Simulation summary

barium iron oxide (Ba$_2$FeO$_4$) (Pnma) was studied in r²SCAN+U shifted to the HSE06 gap, where its computed onset–gap separation (E$_{onset}$ − E$_{gap}$) equals 0.03 eV, its threshold energy for direct absorption of 10 per micrometer equals 2.53 eV, its linear absorption coefficient (direct transitions, 589 nm) equals 0.00 per μm and its theoretical maximum power conversion efficiency of a 0.5 μm thick solar cell from direct absorption equals 10.9 %.
intermetallic ScRhPtAu (Pmmm) was studied in r2SCAN, where its nearest-neighbour bond length d(Pt–Au) equals 2.80 Å and its nearest-neighbour bond length d(Sc–Rh) equals 2.80 Å.
rubidium potassium thallium fluoride (Rb$_2$K$_3$TlF$_6$) (C2/m) was studied in r2SCAN, where its VB1–VB2 splitting equals 1.36 eV.
intermetallic ScMg$_5$ (C2/m) was studied in r2SCAN, where its ΔH$_f$ equals 0.00 eV atom⁻¹.
orthorhombic SiSe2 (Ibam) was studied in r²SCAN+rVV10, where its density-of-states mass of conduction electrons equals 0.75 m₀, its effective density of states in the conduction band at room temperature equals 1.6e+19 cm⁻³, its spacing of the two lowest CBs equals 1.47 eV, its effective mass of a hole (m*$_h$) equals 1.5 m₀, its m$_{dh}$* equals 2.4 m₀ and its valence band effective density of states N$_v$ at room temperature equals 9.4e+19 cm⁻³.
cobalt gallium germanide (Co$_4$Ga$_3$Ge) (P4/mmm) was studied in r2SCAN, where its interband ε$_2$ at 3 eV equals 9.4 and its interband ε$_2$ at 5 eV equals 12.
Within r2SCAN, intermetallic Ba$_3$Ag$_2$In$_4$ (C2/m) is found to have a λ$_{dip}$ (reflectance) of 460 nm and a dip reflectance of 43 %.
intermetallic Ni$_3$Cu (Pmm2) was studied in r2SCAN, where its interband ε$_2$ at 0.5 eV equals 91, its interband ε$_2$ at 0.75 eV equals 46, its interband ε$_2$ at 1 eV equals 34, its interband ε$_2$ at 1.25 eV equals 31, its interband ε$_2$ at 1.5 eV equals 28 and its interband ε$_2$ at 2 eV equals 19.
intermetallic SrRuPdSn$_2$ (P4/nmm) was studied in r2SCAN, where its lightness (L*) equals 79, its a* value equals 1, its CIELAB b* (+ yellow, − blue) equals 10 and its chroma C* equals 11.
Within r2SCAN, La3Cu2In4 (C2/m) is found to have a density ρ of 7.13 g/cm^3.
Within r²SCAN+rVV10, Tl$_2$SbSe$_3$ (C2/m) is found to have a lightness (L*) of 78, an a* value of -2, a CIELAB b* (+ yellow, − blue) of -4 and a chroma C* of 4.
Within r²SCAN+rVV10, YPSe$_3$S (P$\bar{1}$) is found to have an in-plane electron effective mass of 0.67 m₀, a density-of-states mass of conduction electrons of 1.5 m₀, an effective density of states in the conduction band at room temperature of 4.6e+19 cm⁻³, a spacing of the two lowest CBs of 0.47 eV, an effective mass of a hole (m*$_h$) of 1.3 m₀ and an in-plane hole mass of 1.3 m₀.
strontium actinium uranium nitride (Sr$_3$Ac$_2$UN$_6$) (C2/m) was studied in r2SCAN, where its energy above the ground-state hull equals 0.0 meV per atom, its cohesive energy of the solid equals 5.18 eV atom⁻¹, its density ρ equals 7.71 g/cm^3 and its formation enthalpy with spin-orbit coupling equals -1.311 eV atom⁻¹.
VNiCuZn (P4mm) was studied in r2SCAN, where its computed band-gap energy equals 0.00 eV.
copper gallium zirconium selenide (CuGaZrSe$_3$) (Cmcm) was studied in r²SCAN shifted to the HSE06 gap, where its refractive index n$_a$ at 589 nm equals 4.50, its real part of the refractive index for E ∥ b at 589 nm equals 3.93 and its refractive index n$_c$ at 589 nm equals 4.67.
Within r2SCAN, lanthanum indium silicide (La$_2$In$_3$Si) (Pmm2) is found to have a silicon electric field gradient (V$_{zz}$) of -2.73 ×10²¹ V/m² and a Si-site field-gradient asymmetry parameter of 0.46.